Computed values

At the PBEsol ΔSCF on r²SCAN+rVV10 geometries level, a surface Pd atom (bonded to 9 Pd, and to C and Ru of the adsorbate; 0.1 Å above the adsorbate-free surface's top heavy atom) beside intact adsorbed Ru(EtCp)2 on pristine Pd(111) (adsorbate coverage of 0.95 per nm²) (remark: its lab check passed, but had no case like this; partly dissociated, with a bond stretched by over 18%) shows a core-level Pd 3d5/2 binding energy (from the Fermi level, calibrated to one measured line) of 335.17 eV and a core-level Pd 3d5/2 binding-energy shift (relative to the substrate's own line) of 0.09 eV.